Calculated properties

PdNb2O6 (C2/c) was studied in r2SCAN+U, where its net magnetization equals 0.0 μB per atom.

Within DFT-r2SCAN, CoAs2O6 (P-31m) is found to have a net magnetization of 0.0 μB per atom.

AgSnTe2 (P4/mmm) was studied in r2SCAN+rVV10, where its net magnetization equals 0.0 μB per atom.

Within DFT-r2SCAN, CaTi4Rh5 (P4/mmm) is found to have a net magnetization of 0.0 μB per atom.

Mg2CdSe3 (Cmc2_1) was studied in r2SCANh, where its net magnetization equals 0.0 μB per atom.

Within DFT-r2SCAN, Pb2UO2(PO4)2 (P-1) is found to have a net magnetization of 0.0 μB per atom.

wurtz-stannite Cu2FeSiS4 was studied in DFT-r2SCAN, where its net magnetization equals 0.0 μB per atom.

KPt4Ge2 (P4_2/mnm) was studied in DFT-r2SCAN, where its net magnetization equals 0.0 μB per atom.

Rb2Te2 (P-62m) was studied in DFT-r2SCAN, where its net magnetization equals 0.0 μB per atom.

CdBe4Te5 (I-4m2) was studied in HSEsol, where its net magnetization equals 0.0 μB per atom.

Within rev-vdW-DF2, Ba3InN (Imma) is found to have a net magnetization of 0.0 μB per atom.

Within r2SCAN+rVV10, KPrTe2 (R-3m) (remark: 4f moments left out) is found to have a net magnetization of 0.0 μB per atom.

Within DFT-r2SCAN, Pd2GaTe (P2_1/c) is found to have a net magnetization of 0.0 μB per atom.

Within DFT-r2SCAN, BeZnGe2As4 (I-4) is found to have a net magnetization of 0.0 μB per atom.

Within DFT-r2SCAN, AgAuCd2 (Fm-3m) is found to have a net magnetization of 0.0 μB per atom.

Within DFT-r2SCAN, Ti3CBi (Pm-3m) (remark: the magnetic order is undecided) is found to have a net magnetization of 0.5 μB per atom.

Cr3SiB4 (Pmmm) was studied in DFT-PBEsol, where its net magnetization equals 0.0 μB per atom.

Cd3Zr2O7 (Cmc2_1) was studied in DFT-HSE06, where its net magnetization equals 0.0 μB per atom.

YCoNi (Imma) was studied in DFT-r2SCAN, where its net magnetization equals 0.0 μB per atom.

La3Ga3Al2SnO14 (P321) was studied in DFT-r2SCAN, where its net magnetization equals 0.0 μB per atom.

SrSn4 (Cmcm) was studied in DFT-r2SCAN, where its net magnetization equals 0.0 μB per atom.

Within DFT-r2SCAN, Ni6AlGe (P4/mmm) is found to have a net magnetization of 0.2 μB per atom.

Within DFT-r2SCAN, NdOCl (P4/nmm) (remark: 4f moments left out) is found to have a net magnetization of 0.0 μB per atom.

SrCaPd (P21/c) was studied in DFT-r2SCAN, where its net magnetization equals 0.0 μB per atom.